First-principles data

| Crystal | Space group | Functional | Alloy formation enthalpy from the P63mc parent compounds CdSe and HgSe [meV/atom] |
|---|---|---|---|
| CdHg2Se3 | Cmc21 | mBEEF | 4.517 |